Simulation summary

Q: What does HSE06 give for SrMn2P2 (I4/mmm)?
A: The computed lowest direct bandgap is 1.31 eV.

Q: What does HSE06 give for Cd4BeIn2Te8 (I-4m2)?
A: The computed lowest direct bandgap is 1.50 eV.

Task: estimate the r²SCAN result for ordered Hf0.75Ti0.25O2 (P-1).
Answer: calculated density 8.84 g cm⁻³, signed distance to the hull of all other phases (positive above) 27 meV atom⁻¹ and cohesive energy 7.53 eV per atom

Q: What does r²SCAN give for ordered In1.5Al0.5O3(12-32) surface (R-3)?
A: The surface energy per unit area is 1.47 J m-2.

Q: What does r²SCAN give for Ca3YZn4(2 1 1) surface (Amm2)?
A: The surface energy per unit area is 0.78 J m-2.

Q: What does strained cells' stresses (r2SCAN+rVV10) give for AgZn3GaS5 (P1)?
A: The longitudinal modulus M passed to AMSET is 115 GPa.

Q: What does r2SCAN's bands fitted to HSE06's (with spin-orbit coupling) give for CaSnI4 (C2/m)?
A: The E_g of the adopted band structure in HSE06 with spin-orbit interaction is 2.82 eV.

Q: What does r²SCAN give for Fe3Al2B2(1 0 1) surface (Cmmm)?
A: The work function is 4.75 eV.

Task: estimate the perturbation theory (r2SCAN) result for Ba2InO3F (P4/nmm).
Answer: high-frequency dielectric constant used as input to AMSET 3.6

Q: What does HSE06+D3 give for Cu2BeSiTe4 (I-4)?
A: The computed lowest direct bandgap is 1.88 eV, the calculated density is 5.86 g cm⁻³ and the signed distance to the hull of all other phases (positive above) is -15 meV atom⁻¹.

Task: estimate the r²SCAN result for HfTa2C (Cmmm).
Answer: principal plasma energy ratio ħω_p,mid/ħω_p,max 0.59, solar absorptivity of a planar surface 45 %, daylight transmittance at a film thickness of 200 nm 0.00 %, plasmonic FOM (−Re ε/Im ε) at 555 nm 0.00, optical reflectance for 555 nm light 51 % and difference in %R between polarizations (λ = 555 nm) 9 points

Q: What does r²SCAN give for Zr2S3 (C2/m)?
A: The principal plasma energy ratio ħω_p,mid/ħω_p,max is 0.92, the solar absorptivity of a planar surface is 53 %, the daylight transmittance at a film thickness of 200 nm is 0.00 %, the plasmonic FOM (−Re ε/Im ε) at 555 nm is 0.00, the optical reflectance for 555 nm light is 25 % and the difference in %R between polarizations (λ = 555 nm) is 8 points.

Task: estimate the r2SCAN+U result for Rb2MnO4 (Pnma) (remark: the magnetic order is undecided).
Answer: site magnetic moment (max.) 0.82 Bohr magnetons, volume magnetization μ_0M 0.09 T and energy of the lowest non-ferromagnetic order relative to the ferromagnetic state 0.0 meV per magnetic atom

Task: estimate the r²SCAN result for PuNbO4(0 1 0) surface (C2/c).
Answer: surface energy per unit area 0.70 J m-2

Q: What does r²SCAN give for Sc3Ti5N8 (R-3m)?
A: The V/N is 10.1 Å3/atom.

Task: estimate the r2SCAN+rVV10 with independent particles and r2SCAN+rVV10's gap, where absorption reaches 1 per μm result for KAlSb4 (Pnma) (gap: own, wavelength: 589, thickness: 500).
Answer: photon energy at α = 1 × 10⁴ cm⁻¹ 0.62 eV